Calculated properties

Task: estimate the r2SCAN with a full core hole result for an O atom (neighbours Zn at 1.92 Å (which has 5 O), Zn at 1.93 Å (4 O), Zn at 1.95 Å (4 O), Zn at 2.06 Å (5 O)) in amorphous In-Zn mixed oxide with a molar In-to-Zn ratio of 1:5 (sample 1, generated by quenching, no defect introduced, smeared by 1 eV, energy axis anchored to the peak position measured for ZnO) (remark: not checked against measurements; a learned potential made the glass).
Answer: O K-edge absorption cross section at the 1st of 3 peaks 1.13 Mb, oxygen K-edge photoabsorption cross section at peak 2 of 3 0.75 Mb and σ_peak (O K-edge XAS, peak 3 of 3) 0.45 Mb

Task: estimate the r2SCAN+rVV10 result for the reaction O-H* + Sn(tBu)(NMe2)3 → O-Sn(tBu)(NMe2)2* + HNMe2 (first ligand exchange) on non-crystalline InGaZnO4 bearing 6.9 surface OH groups per nm² (slab area 1.16 nm² per cell) (remark: this method missed its lab check on barriers; a barrierless path may exist; one patch of a glass that a learned potential made).
Answer: barrier height ΔE‡ referenced to the adsorbed reactant state 0.42 eV, E(TS) − E(separated reactants) -1.56 eV, reverse barrier from the adsorbed products 0.84 eV and effective activation barrier E_eff (maximum height of any state above any preceding state, desorption included) 0.58 eV

Q: What does HSE06 on r2SCAN geometries give for an O atom (bonded to 3 In; 2.87 Å from the defect) at an O vacancy (charge +2; the missing O was bonded to 4 In; nearest metals In at 2.4 Å, In at 2.5 Å, In at 2.5 Å, In at 2.7 Å and Zn at 3.5 Å) in amorphous In-Zn mixed oxide with a molar In-to-Zn ratio of 2:1 (remark: such values missed their lab check; a learned potential made the glass)?
A: The nuclear quadrupole coupling constant C_Q of ¹⁷O is 5.91 MHz.

Task: estimate the r2SCAN result for a Ga atom (bonded to 4 O; to 5 O without the defect; 3.84 Å from the defect) at an O vacancy (charge 0; the missing O was bonded to 4 Ga; nearest metals Ga at 1.2 Å, Ga at 1.7 Å, Ga at 2.2 Å, Ga at 2.5 Å and Ga at 3.5 Å) in Ga2O3 with an amorphous structure (remark: such values missed their lab check; a learned potential made the glass).
Answer: NQCC C_Q for Ga-71 22.8 MHz and EFG asymmetry parameter η 0.56

Task: estimate the r2SCAN result for a Zn atom (with a share of the trapped electrons; neighbours O at 1.97, 2.09 and 2.12 Å; nearest metal In at 2.55 Å; 4.7 Å from the defect) at interstitial H (charge -1; as a hydroxyl; nearest metals In at 2.6 Å, Zn at 2.7 Å, In at 2.7 Å, Zn at 2.9 Å and Zn at 2.9 Å) in amorphous In-Zn mixed oxide with a molar In-to-Zn ratio of 1:3 (remark: such values missed their lab check; a learned potential made the glass; it may ionize in a larger cell; metals trap two of the electrons, and in HSE06 such forms are almost never as stable as charge +1; includes a lasting rearrangement of the glass).
Answer: QCC C_Q for Zn-67 27.0 MHz and EFG asymmetry parameter η 0.67

Q: What does r2SCAN + Landauer transport give for tantalum at the symmetric [1-10] tilt boundary Σ3 (112) of fcc rhodium (substituted for Rh, areal solute concentration 5.65 atoms/nm²) (remark: this method missed its lab check on pure metals' clean boundaries; the solute hardly binds there; the solute's site lies off the boundary plane; may not be converged)?
A: The change in specific resistance relative to the clean grain boundary is 0.31 fΩ m², the resistance-area product is 0.677 fΩ m², the average electron reflection coefficient is 61.1 % and the Landauer–Büttiker conductance per unit area is 0.9018 ×10¹⁵ S/m².

Task: estimate the HSE06 result for Au at a substitutional site neighboring Mn in an interstitial position in Si (charge +1, spin 3/2, about C3v symmetry, nucleus: Mn with 9 Si at 2.51 to 2.77 Å and 1 Au at 2.57 Å, part of the defect and with the most spin) (remark: transition-metal guests' couplings missed their lab check; may be spin-contaminated; sensitive to the k-mesh; the orbital term is left out, and may be large).
Answer: principal value of A(⁵⁵Mn) with the smallest absolute value -78.1 MHz, ⁵⁵Mn principal hyperfine coupling constant of intermediate magnitude -78.1 MHz, ⁵⁵Mn principal hyperfine coupling constant (largest in magnitude) -82.1 MHz and core-polarization contribution to the ⁵⁵Mn isotropic hyperfine constant -335 MHz

Q: What does PBEsol give for N at the Σ27 (115)[1-10] symmetric tilt grain boundary in fcc Cu (1.0 solute atoms per nm²) (remark: the same calculation in r2SCAN missed its lab check; may depend on the cell's size)?
A: The min. E_seg, E(most stable segregation site) − E(most stable site in bulk Cu) is -0.62 eV.

Task: estimate the DD-r2SCAN result for Be on Si's site next to Cl on C's site in 4H-SiC (P63mc) (on the hexagonal site of C and the quasi-cubic site of Si, net spin 0 μB at charge +1 and 1 μB at charge 0, in a metastable form at charge +1) (remark: such values missed their lab check).
Answer: photon energy of vertical emission on electron capture at charge +1, if radiative 0.31 eV, vertical optical transition energy for electron ionization at q = 0 1.64 eV, vertical luminescence energy for valence-band hole capture, initial defect charge 0 1.86 eV and E_abs for hole photoemission to the valence band from q = +1 (vertical) 3.20 eV

Q: What does r2SCAN give for an O atom (bonded to 1 In, 1 Ga and 1 Zn; 2.78 Å from the defect) at an O vacancy holding two H (charge 0; as two H on metals; the missing O was bonded to 4 In; nearest metals In at 2.1 Å, In at 2.2 Å, In at 2.5 Å, In at 2.5 Å and Ga at 3.6 Å) in amorphous 3:1:2 indium-gallium-zinc oxide (remark: not checked against measurements; a learned potential made the glass; with the core hole its sign may differ)?
A: The O 1s binding energy shift in the initial-state approximation, relative to the O mean in the pristine film is -0.23 eV and the initial-state oxygen 1s core-electron binding energy minus that of the same atom without the defect is 0.05 eV.

Task: estimate the ωB97M-V/SMD//B3LYP-D4 result for the first transition state in the aqueous cleavage of the Si-As bond of SiH2(OH)-AsH2 (a cluster model of arsenic-doped silicon) by acid hydrolysis with H3O⁺ (3 further explicit waters, etchant at 1 mol/L, associative path; at this point: 2 H transfers).
Answer: Wiberg bond order (WBO) of the silicon–arsenic bond to the leaving group 0.87, IAO net charge q(Si) of the central atom 1.03 e and IAO charge on the leaving As 0.22 e

Q: What does HSE06+rVV10 on r2SCAN+rVV10 geometries give for one Cs atom on a free-standing 1H-MoSe2 sheet with an O impurity on one Se site of the upper surface (remark: not checked against measurements)?
A: The penetration barrier from above, relative to the landing site is 9.26 eV and the bottom-to-top penetration barrier (E_b) from the as-landed adsorbed state is 8.64 eV.

Task: estimate the r2SCAN on HSE06 geometries result for a Mg dopant on a Hf site in HfO2 (Pca21, orthorhombic) (charge -1, spin 1/2, about C1 symmetry, nucleus: O with 1 Mg at 2.11 Å and 2 Hf at 2.24 to 2.26 Å, with the most spin) (remark: this charge is never the stable one; the electron may be partly the host's own).
Answer: ¹⁷O quadrupole coupling constant -13.0 MHz and integrated spin magnetization in the atom's Voronoi volume 0.768 electrons

Task: estimate the r2SCAN result for a C dopant on a N site neighboring a Mg dopant on a B site in h-BN (P63/mmc, hexagonal) (at the measured lattice, charge 0, atom: Mg with 3 N at 1.94 to 2.14 Å and 1 C at 2.11 Å, part of the defect).
Answer: ground-state q_Bader(Mg) 1.61 e

Q: What does RPBE//rev-vdW-DF2 give for atomic H adsorbed on Al-terminated RuAl(100) precovered with 22.3 O per nm² (1.07 nm² cell) (remark: the same calculation in rev-vdW-DF2 missed its lab check on clean surfaces; the surface itself rearranges; may include a further rebuilding of the surface)?
A: The energy of formation from H2(g) is 0.18 eV.

Task: estimate the r2SCAN+rVV10 result for antipolar orthorhombic (Pbca) Hf0.5Zr0.5O2 co-doped with 12.5 cat.% Y and 6.25 cat.% W (zero external stress, random alloy modelled by one Hf13Zr13Y4W2O64 SQS) (remark: not checked against measurements).
Answer: ΔE relative to the polar Pca2_1 phase -7.3 meV per formula unit

Task: estimate the transition-state theory with Eckart tunneling on PBE0-D3(BJ)//ωB97X-D3(BJ) result for the gas-phase abstraction MoH2(EtCp)2 + CH3 → MoH2(cyclo[C(CHCH3)CHCHCHCH])(EtCp) + CH4 (remark: not checked against measurements).
Answer: log₁₀ of the second-order rate constant (cm³ molecule⁻¹ s⁻¹) in the infinite-pressure limit at 100 °C -16.1, log₁₀ of the second-order rate constant (cm³ molecule⁻¹ s⁻¹) in the infinite-pressure limit at 200 °C -15.6, log₁₀ of the second-order rate constant (cm³ molecule⁻¹ s⁻¹) in the infinite-pressure limit at 300 °C -15.2 and log₁₀ of the second-order rate constant (cm³ molecule⁻¹ s⁻¹) in the infinite-pressure limit at 400 °C -14.9

Q: What does rev-vdW-DF2 give for the band of the symmetric Ga-C stretch of CH3 bonded to Ga (mixed with the Ga-O stretch of O bonded to Ga and Si; motion of the slab's own bonds; 2 modes per cell) at the reacting site after the step O-H* + GaMe3 → O-GaMe2* + CH4 on α-cristobalite SiO2(101) surface with 4.9 single silanol groups per nm² (supercell cross-section 1.6 nm²) (remark: not checked against measurements; the product may have lower forms; less sure, as it couples to atoms that were held)?
A: The infrared intensity I_⊥ (per cell, field perpendicular to the surface plane) is 13 km/mol.

Q: What does r2SCAN give for Rh solute in W (Im-3m, cubic) (remark: this method missed its lab check on differences between solutes)?
A: The equilibrium vacancy-mechanism diffusion activation energy Q, measured from its lowest-energy site is 4.82 eV.

Task: estimate the ωB97M-V/SMD//B3LYP-D4 with no outer waters result for the aqueous species Co(C3H4N2)(H2O)5³⁺ (octahedral, singlet, ligand bound by 1 ring N, protonated at ring N; ligand, in any protonation state: imidazole) (remark: a species may have a lower form).
Answer: Co IAO atomic charge 1.49 e, intrinsic atomic orbital charge on the imidazole ligand 0.37 e, average H2O ligand charge (IAO) 0.23 e and IAO charge on the most positive H 0.459 e

Q: What does DD-RSH-CAM give for a P dopant on an O site in macedonite (PbTiO3) (substitutional on Wyckoff letter c (multiplicity 2), titanium coordination number 2, mean neighbour distance 1.97 Å) (remark: this method missed its lab check)?
A: The trap level E_t − E_v (5+/−) is 2.09 eV and the trap depth E_c − E_t (5+/−) is 1.77 eV.

Q: What does r2SCAN give for a Ga atom (bonded to 5 O; 3.20 Å from the defect) at interstitial H (charge -1; as H on metal; nearest metals In at 1.9 Å, In at 2.2 Å, In at 2.7 Å, In at 2.8 Å and Ga at 2.9 Å) in amorphous 3:2:1 indium-gallium-zinc oxide (remark: not checked against measurements; a learned potential made the glass; usually not the lowest form at this charge; without the cell's charged background, about 0.2 eV higher per unit of positive charge; with the core hole its sign may differ)?
A: The Ga 1s binding energy shift in the initial-state approximation, relative to the Ga mean in the pristine film is -0.20 eV and the initial-state gallium 1s core-electron binding energy minus that of the same atom without the defect is -0.09 eV.

Task: estimate the RPBE on r2SCAN geometries result for an In dopant on an Au site in AuAl2 (Fm-3m, cubic) (remark: not checked against measurements).
Answer: solution energy of In relative to bulk In and bulk Au 2.36 eV

Task: estimate the r2SCAN result for hexagonal SiC (4H, P6₃mc) with 1.3×10²¹ O atoms/cm³ occupying 2.78% of the C positions (periodic array of neutral dopants, site beside 4 Si (quasi-cubic), at the undoped r2SCAN lattice, site symmetry m) (remark: not checked against measurements; another form is close in energy, and other methods may prefer it).
Answer: strain along the c axis if the cell were allowed to relax 0.276 %, basal-plane strain upon cell relaxation 0.059 %, dopant lattice expansion coefficient β = (Δa/a)/N 0.98 Å^3 and calculated shift in band-gap energy when only the dopants' lattice strain is included -0.011 eV

Task: estimate the r2SCAN with HSE06 band edges result for As on O's site in WO3 (P21/c) (on the 4e site with 2 W neighbours at a mean 1.91 Å, with the pure elements as reservoirs) (remark: a lower state may be missing; an unsure finite-size correction; not checked against measurements).
Answer: defect formation energy at mid-gap -1.22 eV and most stable charge state with the Fermi level at midgap 7 e

Task: estimate the r2SCAN on HSE06 geometries result for Mg on Al's site next to Zn on Al's site in alpha-Al2O3 (R-3c) (charge 0, spin 1, about C1 symmetry, nucleus: Zn with 6 O at 1.92 to 2.24 Å, part of the defect, 2.24 Å from the atom with the most spin).
Answer: integrated spin magnetization in the atom's Voronoi volume 0.170 electrons

Task: estimate the PBEsol result for Sn diffusion along the coincidence interface of Rh(111) with O-terminated α-quartz SiO2(0001) (matched at 13:4 surface cells, rotated by 13.9°, SiO2 strained by -1.5% and -1.5%) (remark: the same calculation in r2SCAN missed its lab check; an idealized interface; metastable, as the host can rebuild around the defect).
Answer: segregation energy relative to the most stable site in bulk Rh (negative = favourable) -0.96 eV

Task: estimate the HSE06 result for a Zr dopant on a Mg site in MgO (N↑ − N↓ equivalent to 1 μB at q = +1 and 2 μB at q = 0).
Answer: trap level E_t − E_v (+/0) 5.87 eV and trap depth E_c − E_t (+/0) 0.67 eV

Q: What does r2SCAN give for Cr solute in ScAl (Pm-3m, cubic) (chemical-potential range limited by precipitation of the pure elements or by vacancies forming spontaneously, without other compounds as competing phases) (remark: this method missed its lab check; this route is in doubt)?
A: The equilibrium activation energy for diffusion by the Sc vacancy mechanism, relative to its most stable site (Sc-rich limit) is 3.98 eV, the equilibrium activation energy for diffusion by the Al vacancy mechanism, relative to its most stable site (Sc-rich limit) is 3.29 eV, the equilibrium activation energy for diffusion by the Sc vacancy mechanism, relative to its most stable site (Al-rich limit) is 1.83 eV and the equilibrium activation energy for diffusion by the Al vacancy mechanism, relative to its most stable site (Al-rich limit) is 5.07 eV.

Task: estimate the HSE06 result for Mn on Si's site in zinc-blende SiGe (F-43m) (an ordered alloy, charge -2, spin 5/2, about Td symmetry, nucleus: Ge with 4 Si at 2.39 to 2.41 Å, 6.06 Å from the atom with the most spin, mean of 12 alike).
Answer: integrated spin magnetization in the atom's Voronoi volume 0.007 electrons, spin-up minus spin-down s occupation in the atom's PAW sphere 0.001 electrons and l = 1 component of the spin population in the atom's PAW sphere 0.004 electrons

Q: What does HSE06 on r2SCAN geometries give for a Zn atom (bonded to 4 O; 3.06 Å from the defect) at interstitial H (charge +1; as a hydroxyl; nearest metals Zn at 2.6 Å, Zn at 2.6 Å, Zn at 2.7 Å, Zn at 3.1 Å and Ga at 3.4 Å) in amorphous Ga-Zn mixed oxide with a molar Ga-to-Zn ratio of 1:5 (remark: such values missed their lab check; a learned potential made the glass; includes a lasting rearrangement of the glass)?
A: The QCC C_Q for Zn-67 is 24.4 MHz.

Q: What does rev-vdW-DF2 give for the reaction RuCl4* → RuCl3* + Cl* on Ru/Si-terminated CsCl-type RuSi(110) with 4.1 N(CH3)2 per nm² preadsorbed (cell cross-section 0.97 nm^2) (remark: this method missed its lab check on clean surfaces' barriers; the saddle has no imaginary mode on a rigid slab; the surface itself rearranges; the layer rearranges into a higher form than its reference, and a lower one may exist; any barrier to entering the layer is left out)?
A: The E_TS − E(gas-phase reactant) is -1.18 eV.